We ran DFT-PBE on a neutral In vacancy in In2AsSb (space group R-3m) (28-atom cell, from the pure elements) and found that its formation energy is 0.50 eV.

We ran SevenNet-l3i5 (machine-learned potential) on a neutral Fe monovacancy (next to 8 Ni and 4 Pt) in Fe2Pt3Ni3 (space group P-4m2, #115) (under -2% of biaxial strain in the (001) plane, 32-atom cell, from the pure elements) and found that its formation energy is 1.35 eV.